DFT results

Within GGA-PBEsol, Ca3O6S (No. 11) (remark: doubtful: it includes the strain energy of another functional's geometry) is found to have an E_form of -2.50 eV/atom. Within PET-OMat-S (machine-learned potential), CdSiTe4Zn (No. 40) is found to have a B0 of 26 GPa. Within GGA-PBEsol, HfO3Zn (No. 155) (+0.75% uniaxial strain along [0001]) is found to have a computed minimum direct band gap of 3.550 eV. Within GGA-PBEsol, F4HgK2 (No. 139) is found to have an electron effective mass of 0.68 m_0.